Computed values

[PBE] HfNCl (hafnium nitride chloride), 2D slab: average in-plane Young's modulus of the sheet = 124.3 N/m
[MACE-MPA-0 (machine-learned potential)] AlN (aluminum nitride), 2D slab: average in-plane Young's modulus of the sheet = 104.7 N/m
[PBEsol] LiBr (lithium bromide), 2D slab: average in-plane Young's modulus of the sheet = 9.41 N/m
[LDA] ClLiO4, 2D slab: average in-plane Young's modulus of the sheet = 23.26 N/m